Formula; Symmetry; Case; Method; Cubic-to-harmonic force ratio in percent at classical thermal displacements; Percentage share of four-phonon interactions in the scattering of heat-conducting phonons; Percent of lattice heat conduction due to interband phonon tunneling
tetragonal Ti₃Ni₄Bi₂Sb₂; I-42m; at T = 300 K; r2SCAN meta-GGA; 15; 3; 1